Simulation summary

beta-Si3N4 (P63/m), C on N's site next to C on Si's site, charge +2, C1 but nearly Cs symmetry, local vibrational mode: the 2nd highest of 3 by r²SCAN => harmonic vibrational frequency 1286 cm^-1, harmonic frequency with both ¹²C atoms of the defect replaced by ¹³C 1256 cm^-1
otherwise H-covered Si(110), band of the wag of SiH2 bonded to Cl and Ge (one mode per cell) at the reacting site after the step SiH2Cl2(g) → SiH2Cl* + Cl* (at two bonded surface atoms (bare Ge and bare Ge)), 1.3 nm² cell by GGA-PBEsol (remark: the product may have lower forms) => harmonic frequency 749 cm^-1
quartz (silica) (P3₂21), defect pair of a C-for-Si substitution and a Zr-for-Si substitution, charge 0, C1 symmetry, local vibrational mode: the highest of 5, in a phonon gap by HSE06 at r²SCAN's lattice (remark: its lab check passed, but had no case like this; the structure may be metastable in r2SCAN) => harmonic vibrational frequency 1061 cm^-1
alpha-Al2O3 (R-3c), Ca on Al's site next to interstitial H, charge 0, C1 symmetry, local vibrational mode: the highest of 2, mainly a stretch of O-H by HSE06 at r²SCAN's lattice => harmonic vibrational frequency 3488 cm^-1
monoclinic HfO2 (P21/c), C on O's site next to interstitial H, charge +1, at a 3-fold site of O, C1 symmetry, local vibrational mode: the 3rd highest of 3, an asymmetric O-C-Hf stretch by PBEsol at r²SCAN's lattice (remark: its lab check passed, but had no case like this; may lie within the host's longitudinal optical band) => harmonic vibrational frequency 862 cm^-1
4H-silicon carbide, defect pair of interstitial N and interstitial O, 4H polytype, charge -1, Cs symmetry, local vibrational mode: the highest of 5, mainly a stretch of C-N by HSE06 at r²SCAN's lattice => harmonic vibrational frequency 1300 cm^-1